First-principles data

gaseous Ru(NMe2)2⁻, quartet, anion of: bis(dimethylamido)ruthenium
functional: ωB97M-V//ωB97X-D3(BJ)
remark: a ground state's spin is unsure
electronic energy difference E(doublet) − E(quartet): 0.07 eV

HBr adsorbed on silanol-terminated α-cristobalite SiO2(101), 4.9 single (non-geminal) silanols per nm², coverage 0.61 per nm², intact
functional: r²SCAN+rVV10
shortest hydrogen bond donated by the adsorbate's Br-H group, H···O distance: 1.55 Å
largest change in Br-H bond length on adsorption: 0.080 Å

atomic Cl adsorbed on chlorinated α-Al2O3(0001), with 5.1 terminal Cl and 5.1 bridging OH per nm², coverage 0.73 per nm²
functional: r²SCAN+rVV10
shortest Cl–Cl adsorbate–surface bond: 2.69 Å
O-H(surf)···Cl hydrogen bond length (shortest, H···Cl): 1.95 Å

gas-phase reaction MoOF4 + SiF(OH)(OSiH3)2 → MoO(OSiF(OSiH3)2)F3 + HF, second reactant: a molecular model of a silanol beside a fluoride; surface modeled: silica
functional: transition-state theory with Eckart tunneling on PW6B95-D3(BJ)//ωB97X-D3(BJ) (ωB97X-V for some structures)
remark: not checked against measurements
log₁₀[k∞(100 °C)/(cm³ molec⁻¹ s⁻¹)]: -18.2
log₁₀[k∞(200 °C)/(cm³ molec⁻¹ s⁻¹)]: -17.8
log₁₀[k∞(300 °C)/(cm³ molec⁻¹ s⁻¹)]: -17.5
log₁₀[k∞(400 °C)/(cm³ molec⁻¹ s⁻¹)]: -17.3

initially bare anatase TiO2(101), after adsorbing 7.8 HCl per nm², 1.16 nm² cell
functional: r²SCAN+rVV10
average Bader charge on added Cl atoms coordinated to 1 Ti: -0.58 e
average Cl–Ti bond length of added Cl bonded to 1 Ti: 2.287 Å

Cu (Fm-3m), S migration by the interstitial mechanism, under 1 bar each of H2S and H2, as if the solution stayed dilute and no compound formed
functional: PBEsol + harmonic transition-state theory on rescaled r²SCAN geometries and vibrations
remark: not checked against measurements; the small cell strains the saddle, raising its energy
base-10 logarithm of the permeability in atoms per meter per second at 100 °C: -26.5
base-10 logarithm of the permeability in atoms per meter per second at 400 °C: -5.6
base-10 logarithm of the permeability in atoms per meter per second at 800 °C: 4.2

bare Co(0001), reaction Ru(EtCp)2 → Ru(EtCp)* + EtCp* (Ru(EtCp)2 = bis(ethylcyclopentadienyl)ruthenium) at a full inhibitor layer of 3-hexyne (bound by hexyne → C6H9* + ½ H2; 3.4 per nm²), 1.47 nm² cell, gas at 10 Pa
functional: transition-state theory on r²SCAN+rVV10
remark: not checked against measurements; a surface atom is drawn up, over an unknown barrier; from a constrained structure, not a true saddle; the final products' energy is unknown; with estimated vibrations
log10 of the net turnover frequency in s⁻¹ at 150 °C, neglecting competing reactions: -66.9
log10 of the net turnover frequency in s⁻¹ at 250 °C, neglecting competing reactions: -54.4
log10 of the net turnover frequency in s⁻¹ at 350 °C, neglecting competing reactions: -45.8

amorphous In-Ga oxide (In:Ga = 1:1), O atom (bonded to 1 In and 2 Ga; 3.12 Å from the defect) at an O vacancy (charge 0; the missing O was bonded to 2 In and 1 Ga; nearest metals Ga at 1.5 Å, In at 1.7 Å, In at 2.7 Å, Ga at 3.1 Å and Ga at 3.2 Å)
functional: HSE06 on r²SCAN geometries
remark: such values missed their lab check; a learned potential made the glass
¹⁷O NMR quadrupolar coupling parameter C_Q: 4.92 MHz

clean β-Ga2O3(010) surface, reaction Ga* + TiCl4(g) → [1 Ti in Ga's place, with 1 Cl adsorbed]* + GaCl3(g) at a top Ga atom (originally bonded to 3 O), 1.37 nm² cell
functional: RPBE//r²SCAN+rVV10
remark: not checked against measurements; the surface is metastable, as it has a lower form
ΔE of the conversion reaction: -1.80 eV

gas-phase dissociative electron attachment e⁻ + Ru(CO)4(NCMe) → Ru(CO)4⁻ + MeCN, NCMe: acetonitrile
functional: B2GP-PLYP-D3(BJ)//ωB97X-D3(BJ)
remark: not checked against measurements
thermochemical reaction threshold ΔE(0 K): -1.03 eV

gaseous SeOCl⁻, triplet, anion of: chlorooxoselenium
functional: B2GP-PLYP-D3(BJ)//ωB97X-D3(BJ)
remark: a ground state's spin is unsure
electronic energy of the singlet state with respect to the triplet state: 0.09 eV

titanium silicide (TiSi2) (Fddd, no. 70), Si vacancy, with a the shortest axis and c the longest
functional: r²SCAN + dilute-defect thermodynamics
remark: this method missed its lab check on diffusion in compounds
apparent activation energy of defect formation at 300 °C in the perfectly stoichiometric compound: 2.46 eV
E_f^eff (300 °C, 0.2 at.% excess Si): 3.53 eV
E_f^eff (300 °C, 0.2 at.% excess Ti): 1.68 eV

(31-40) 180° domain wall in wurtzite GaN, an IDB* with a kink every 3½ cells, whose step moves those kinks, at -2% biaxial strain across the polar axis
functional: GGA-PBEsol
remark: not checked against measurements
wall energy: 399.7 mJ/m²
activation energy per unit area for moving the entire domain wall one step: 174.5 mJ/m²
domain-to-domain polarization change, ΔP: 284.2 μC/cm2

C (Fd-3m), Pt on C's site, charge -1, 3 unpaired electrons, no free-carrier scattering, 1e20 defects/cm³
functional: PBEsol (partly with r²SCAN force constants) + T-matrix and Boltzmann transport
remark: the same calculation in r2SCAN missed its lab check on dopants that give free carriers; leaves out scattering by the defect's spin or reorientation; from a small supercell, whose images affect the defect strongly
mean defect scattering rate of 4 THz phonons: 270 ns⁻¹
mean defect scattering rate of 6 THz phonons: 110 ns⁻¹
mean defect scattering rate of 8 THz phonons: 44 ns⁻¹
mean defect scattering rate of 12 THz phonons: 48 ns⁻¹
mean defect scattering rate of 16 THz phonons: 120 ns⁻¹
mean defect scattering rate of 24 THz phonons: 120 ns⁻¹

a-In–Ga–Zn–O with cation ratio In:Ga:Zn = 1:1:2, Zn atom (neighbours O at 1.90, 1.96 and 2.00 Å; H at 1.64 Å; nearest metal Zn at 2.70 Å; 1.64 Å from the defect) at an O vacancy holding one H (charge -1; as H on metal; the missing O was bonded to 1 In, 1 Ga and 2 Zn; nearest metals In at 1.7 Å, In at 2.1 Å, Zn at 2.2 Å, Ga at 2.7 Å and Zn at 3.2 Å)
functional: r²SCAN
remark: such values missed their lab check; a learned potential made the glass; metals trap two of the electrons, and in HSE06 such forms are almost never as stable as charge +1; includes a lasting rearrangement of the glass
nuclear quadrupole coupling constant C_Q of ⁶⁷Zn: -17.1 MHz
electric field gradient asymmetry parameter: 0.85

HexSH adsorbed on bare Cu2O(111), coverage 0.81 per nm², intact
functional: r²SCAN+rVV10
largest change in S-H bond length on adsorption: 0.013 Å

GaAs(110), with one OH on each top Ga and one H on each top As, etch step *Ga + *OH + HF(g) → *Ga-F + H2O(g) (HF turning OH into H2O), 1.35 nm² cell
functional: transition-state theory on HSE06-D3(BJ)//r²SCAN+rVV10
remark: not checked against measurements; the products lie above the transition state; the surface is metastable, as it has a lower form
log10(rate/s⁻¹) per free site, from the gas at 1 Torr and 600 °C: 3.8
log10 of the rate constant (s⁻¹) from the adsorbed state at 25 °C: 5.5
log10 of the rate constant (s⁻¹) from the adsorbed state at 250 °C: 8.2
log10 of the rate constant (s⁻¹) from the adsorbed state at 600 °C: 9.7

SrTiO3 (perovskite, 8 f.u. cell, 4 La in place of Sr, 4 Sc in place of Ti), one quasi-random cell, stress-free, space group P1, pseudocubic axes a ≤ b ≤ c
functional: r²SCAN+rVV10
remark: this method missed its lab check; the cell is polar, so this may be a frozen ferroelectric's response; omits the quantum motion that keeps real SrTiO3 non-polar
soft TO mode frequency for E ∥ a: 144 cm^-1
soft phonon frequency for polarization along b: 144 cm^-1
frequency of the soft mode polarized along c: 148 cm^-1
a-axis soft-mode contribution normalized to the a-axis ionic dielectric constant: 0.10
relative weight of the soft mode in the phonon part of the permittivity (E ∥ b): 0.22
ratio of the soft-mode dielectric strength to the ionic permittivity along c: 0.17

3C-SiC (F-43m, no. 216), Si vacancy next to O incorporated on the C sublattice, 3C polytype, charge +1, spin 3/2, about C3v symmetry
functional: r²SCAN on HSE06 geometries
remark: a state with opposed spins is lower; not HSE06's ground state
combined contribution of all carbon atoms to the net spin magnetisation: 2.85 electrons
combined contribution of all oxygen atoms to the net spin magnetisation: 0.02 electrons
combined contribution of all silicon atoms to the net spin magnetisation: 0.13 electrons

Al-Sc compound Al3Sc (Pm-3m, no. 221), Zn diffusion via vacancies, on Al's site, paired with a vacancy of Al
functional: RPBE on r²SCAN geometries
remark: not checked against measurements; activation energies built on it missed their lab check
3D migration barrier: 0.92 eV
E_saddle,max (solute hops) − E_min (solute–vacancy pair): 0.73 eV

(2×1)-reconstructed Si(100) surface with each dimer atom capped by one H, reacted butanal (turned into C4H9O (with H from the slab, on Si)), coverage 0.85 per nm²
functional: r²SCAN on r²SCAN+rVV10 geometries
remark: other products may be lower
adsorbate-induced vacuum level shift relative to the adsorbate-free surface: -0.10 eV

initially bare Ge(100), with buckled dimers (p(2×2)), after adsorbing 0.8 O per nm², reaction H2O(g) → O(surface) + H2(g), 1.28 nm² cell
functional: HSE06//r²SCAN+rVV10
remark: r2SCAN+rVV10 missed its lab check on metals; a rebuilt layer, which a real surface needn't reach
integral reaction energy at this coverage, averaged from zero coverage: 0.35 eV

hafnon (HfSiO4), silicon–oxygen divacancy, in its lowest form at each charge
functional: HSE
remark: not checked against measurements
lowest eigenvalue of the elastic dipole tensor in charge state -2, with the Fermi level at the VBM (positive for lattice expansion): 4.7 eV
intermediate principal value of the elastic dipole tensor (positive = expansive) for charge state -2, Fermi level at the VBM: 7.2 eV
largest principal value of the elastic dipole tensor in charge state -2 with the Fermi level at the VBM (positive for lattice expansion): 16.6 eV

gas-phase reaction e + AlCl2(OH) → AlCl(OH) + Cl⁺ + 2e
functional: PBE0-D3(BJ)//ωB97X-D3(BJ)
remark: not checked against measurements
thermochemical reaction threshold ΔE(0 K): 17.86 eV

AlN(10-10) passivated with one NH2 group on every outermost Al and one H atom on every outermost N, band of the C-H stretch of CH3 bonded to N (the highest in wavenumber of 3 such; 3 modes per cell) at the reacting site after the step N-H* + Hf(NMe2)4 → N-Hf(NMe2)3* + HNMe2, 0.9 nm² cell
functional: GGA-PBEsol
remark: not checked against measurements; the product may have lower forms; rough, from few k-points
sum of the two in-plane components of the infrared intensity per cell: 41 km/mol

isolated Ru⁰–Os⁰ atom pair, lowest electronic state found, the interaction energy over the bare nuclei's repulsion
functional: scalar-relativistic r²SCAN
remark: not checked against measurements; lacks spin-orbit coupling, which matters here
screening function at r = 1.1 Å: 0.00317
screening function at r = 1.2 Å: 0.00204
screening function at r = 1.3 Å: 0.00127
screening function at r = 1.4 Å: 0.000747
screening function at r = 1.5 Å: 0.000401
screening function at r = 1.6 Å: 0.000176

gas-phase dissociative ionization e⁻ + SiMe(NC4H8) → SiMe⁺ + NC4H8 + 2 e⁻, ligand: pyrrolidino
functional: ωB97M-V//ωB97X-D3(BJ)
remark: not checked against measurements
thermochemical reaction threshold ΔE(0 K): 10.81 eV

electron attachment to an isolated Cr(OH)2 molecule with dissociation into neutral Cr(OH) and the OH⁻ anion
functional: ωB97M-V//ωB97X-D3(BJ)
remark: not checked against measurements
thermochemical reaction threshold ΔE(0 K): 2.39 eV

Ca-doped wurtzite Zn0.67Mg0.33O with Ca on 4.17% of cation sites, stress-free, one quasi-random Zn30Mg16Ca2O48 cell
functional: GGA-PBEsol
remark: not checked against measurements
piezoelectrically stiffened longitudinal sound velocity along the c axis: 6.57 km s⁻¹

amorphous In-Ga-Zn oxide (In:Ga:Zn = 1:3:2), O atom (neighbours Ga at 1.80 Å (which has 4 O), Zn at 1.96 Å (4 O), Zn at 2.00 Å (4 O)), defect-free, quenched sample 4, 1 eV broadening, energy scale calibrated to ZnO's measured peak
functional: r²SCAN with half a core hole
remark: not checked against measurements; a learned potential made the glass
cross section at the 1st of 2 maxima in the O K-edge NEXAFS spectrum: 1.41 Mb
O K-edge absorption cross section at the 2nd of 2 peaks: 0.68 Mb

cluster of 4 Mo atoms on a 1L h-BN sheet, unreacted with the surface
functional: r²SCAN+rVV10
remark: this method missed its lab check; the flat form isn't level
energy of the heaped or upright form less the flat-lying form: -0.43 eV

a-In–Ga–Zn–O with cation ratio In:Ga:Zn = 10:1:1, In atom (bonded to 6 O at 2.13 to 2.30 Å), defect-free, quenched sample 3
functional: r²SCAN
remark: such values missed their lab check, which had only other elements; a learned potential made the glass
¹¹⁵In NMR quadrupolar coupling parameter C_Q: 163 MHz
electric field gradient asymmetry parameter: 0.54